## CoNiAg2 (space group P-6m2)
PBEsol results
mass density: 10.10 g/cm^3
mean nearest-neighbour distance: 2.676 angstrom
unit cell dimension a: 2.676 angstrom
lattice parameter c: 17.68 angstrom
mean distance between the silver site and the 12 closest atoms: 2.686 angstrom

## ZrNbW (space group Imma)
r2SCAN results
mass density: 10.55 g/cm^3
mean nearest-neighbour distance: 2.877 angstrom
unit cell dimension a: 5.416 angstrom
b lattice parameter: 5.525 angstrom
lattice parameter c: 7.739 angstrom
mean distance between the niobium site and the 6 closest atoms: 2.745 angstrom

## GaFe (space group Pm-3m)
PBEsol results
mass density: 8.965 g/cm^3
mean nearest-neighbour distance: 2.472 angstrom
unit cell dimension a: 2.854 angstrom
mean distance between the gallium site and the 12 closest atoms: 2.600 angstrom

## CdO (cadmium oxide) (space group Fm-3m), -3% [001] uniaxial strain
r2SCAN results
mass density: 8.250 g/cm^3
mean nearest-neighbour distance: 2.282 angstrom
shortest bond length from Cd to its first coordination sphere: 2.282 angstrom
maximum distance from Cd to its first-shell neighbors: 2.380 angstrom
mean strain normal to the load axis: 1.128 %
expt.: unstrained CdO (rock salt, Fm-3m): density = 8.2386 g/cm³ (300 K, X-ray density)